DFT results

Crystal; Symmetry; Theory; Calculated largest spacing between adjacent energy levels near the Fermi level [eV]; Calculated energy gap between occupied and unoccupied states [eV]
Zn3PBrI2; Pm; HSE06 hybrid DFT; 2.720; 2.720